bare (0001)-oriented Ru, band of the antisymmetric Ru-B stretch of B bonded to three Ru (the lower in wavenumber of 2 such; one mode per cell) at the reacting site after the step BH3 → BH2* + H*, A$_{cell}$ = 1.0 nm²; GGA-PBEsol (remark: such values missed their lab check in r2SCAN+rVV10; the product may have lower forms); harmonic frequency: 408 cm⁻¹
SiO$_2$(101) (α-cristobalite, 4.9 single silanols/nm²), band of the O-H stretch of OH bonded to Hf (the 3rd highest in wavenumber of 3 such; one mode per cell) at the reacting site before the step Hf-O-H* + Hf(NMe2)4 → Hf-O-Hf(NMe2)3* + HNMe2 (earlier: HfCl4 binds at O-H and loses Cl as HCl, then H2O replaces the grafted group's Cl with OH, releasing HCl (three times)), A$_{cell}$ = 1.6 nm²; rev-vdW-DF2 (remark: such values missed their lab check in r2SCAN+rVV10); harmonic frequency: 3683 cm⁻¹
amorphous HfO2 with 6.7 OH per nm², band of the antisymmetric Si-C stretch of CH3 bonded to Si (mixed with the rock of CH3 bonded to Si; 2 modes per cell) at the reacting site after the step O-H* + SiMe3(NMe2) → O-SiMe3* + HNMe2, 1.2 nm² cell; GGA-PBEsol (remark: such values missed their lab check in r2SCAN+rVV10; one small patch, and a learned potential made the glass; the product may have lower forms); harmonic vibrational frequency (intensity-weighted average): 654 cm⁻¹
beta-Ga$_2$O$_3$ (C2/m), pair made of gallium-site beryllium and gallium-site calcium, charge 0, at a 6-fold site of Ga and a 4-fold site of Ga, C1 symmetry, local vibrational mode: the highest of 2; r²SCAN (remark: its lab check passed, but had no case like this); harmonic vibrational frequency: 923 cm⁻¹; harmonic LVM frequency with one ¹⁶O located 1.56 Å from the defect Be replaced by ¹⁸O: 914 cm⁻¹
β-Si3N4(0001) with 6.0 NH2 and 6.0 NH per nm², band of the antisymmetric Si-N stretch of NH2 bonded to two Si (one mode per cell) at the reacting site before the step N-MoCl4* + NH3 → N-MoCl3(NH2)* + HCl (earlier: MoCl5 binds at N-H and loses Cl as HCl; one surface proton had also moved), 1.5 nm² cell; r²SCAN+rVV10 (remark: such values missed their lab check in r2SCAN+rVV10; less sure, as it couples to atoms that were held); harmonic frequency: 713 cm⁻¹; harmonic wavenumber after deuteration (H → D): 664 cm⁻¹
Ge, pair made of the fluorine interstitial and the oxygen interstitial, at the measured lattice, charge -1, Cs symmetry, local vibrational mode: the 2nd highest of 2; r²SCAN (remark: the cell may be too small); harmonic vibrational frequency: 478 cm⁻¹; harmonic frequency calculated in the 64-atom host supercell with one k-point: 475 cm⁻¹; harmonic frequency ω with the defect oxygen atom labeled as ¹⁸O instead of ¹⁶O: 459 cm⁻¹
bare Rh(111), band of the rock of CH3 bonded to two Rh (the lower in wavenumber of 2 such; one mode per cell) at the reacting site before the step Me* + H* → CH4 (earlier: CH4 dissociates at a bond to H), 1.0 nm² cell; r²SCAN+rVV10 (remark: such values missed their lab check in r2SCAN+rVV10); harmonic frequency: 621 cm⁻¹; harmonic wavenumber after deuteration (H → D): 457 cm⁻¹
amorphous InGaZnO$_4$ surface with 6.9 OH groups per nm², band of the bend of OH bonded to Ga and In (one mode per cell) at the reacting site before the step O-HfCl3* + H2O → O-HfCl2(OH)* + HCl (earlier: HfCl4 binds at O-H and loses Cl as HCl), A$_{cell}$ = 1.2 nm²; r²SCAN+rVV10 (remark: such values missed their lab check in r2SCAN+rVV10; one small patch, and a learned potential made the glass; other bonds also changed, which the equation doesn't show); harmonic frequency: 941 cm⁻¹; harmonic wavenumber after deuteration (H → D): 721 cm⁻¹
3C-SiC (F-43m), C on Si's site next to interstitial H, 3C polytype, charge +1, C3v symmetry, local vibrational mode: the 2nd highest of 4, 2-fold degenerate; HSE06 at r²SCAN's lattice (remark: may lie within the host's longitudinal optical band); harmonic frequency calculated in the 90-atom host supercell with one k-point: 1032 cm⁻¹
Si(001)-2x1 with a chemisorbed Cl layer, band of the Ge-Si stretch of Si bonded to three Cl and Ge (mixed with the symmetric Si-Cl stretch of Cl bonded to Si; skeletal bend at Si bonded to three Cl and Ge; one mode per cell) at the reacting site after the step SiCl2(g) + Cl* → SiCl3* (at a surface Ge atom next to Si), A$_{cell}$ = 2.4 nm²; GGA-PBEsol (remark: the product may have lower forms); harmonic frequency: 312 cm⁻¹
bare (111)-oriented Cu, band of the antisymmetric Mo-C stretch of C bonded to Mo and O (3 modes per cell) at the reacting site after the step Mo(CO)6 → Mo(CO)5* + CO*, A$_{cell}$ = 0.9 nm²; rev-vdW-DF2 (remark: such values missed their lab check in r2SCAN+rVV10; the product may have lower forms); harmonic vibrational frequency (intensity-weighted average): 386 cm⁻¹
bare (110)-oriented Mo, band of the symmetric Mo-Si stretch of SiH bonded to four Mo (one mode per cell) at the reacting site after the step SiH3* → SiH2* + H* (earlier: SiH4 dissociates at its bond to H), A$_{cell}$ = 1.1 nm²; GGA-PBEsol (remark: such values missed their lab check in r2SCAN+rVV10; the product may have lower forms); harmonic frequency: 377 cm⁻¹
C-type Y$_2$O$_3$, pair made of yttrium-site calcium and oxygen-site nitrogen, charge +1, C1 symmetry, local vibrational mode: the only one, mainly a stretch of O-N; PBEsol at r²SCAN's lattice (remark: its lab check passed, but had no case like this); harmonic vibrational frequency: 1008 cm⁻¹
wurtzite GaN (P63mc), P on N's site next to interstitial N, charge 0, Cs symmetry, local vibrational mode: the highest of 4, shared by the defect's N and P; HSE06 at r²SCAN's lattice; harmonic vibrational frequency: 1043 cm⁻¹
hydroxylated MgO(111), with 13.1 bridging OH per nm², band of the symmetric C-H stretch of CH3 bonded to N (one mode per cell) at the reacting site after the step O-H* + Hf(NMe2)4 → O-Hf(NMe2)3* + HNMe2, 0.9 nm² cell; rev-vdW-DF2 (remark: such values missed their lab check in r2SCAN+rVV10; the product may have lower forms); harmonic frequency: 2828 cm⁻¹
hydroxylated α-Al$_2$O$_3$(0001) (15.3 bridging OH/nm²), loss peak (mostly the O-H stretch of hydrogen-bonded OH bonded to two Al) in the infrared difference spectrum (after less before, reacting groups only, field normal to the surface, 20 cm-1 line width) of the step O-SiMe3* + AlMe3 → O-AlMe2* + SiMe4 (earlier: SiMe3(NMe2) binds at O-H and loses NMe2 as HNMe2), A$_{cell}$ = 1.4 nm²; r²SCAN+rVV10 (remark: such values missed their lab check in r2SCAN+rVV10; the product may have lower forms); harmonic frequency: 3861 cm⁻¹
GaAs, pair made of gallium-site silicon and gallium-site zinc, charge 0, Cs symmetry, local vibrational mode: the highest of 3; RPBE at r²SCAN's lattice; harmonic frequency calculated in the 64-atom host supercell with one k-point: 388 cm⁻¹
AlN(10-10) passivated with one OH group on every outermost Al and one H atom on every outermost N, band of the bend of NH bonded to three Al (the higher in wavenumber of 2 such; one mode per cell) at the reacting site before the step O-H* + HfCl4 → O-HfCl3* + HCl, A$_{cell}$ = 0.9 nm²; r²SCAN+rVV10; harmonic frequency: 986 cm⁻¹; harmonic wavenumber after deuteration (H → D): 762 cm⁻¹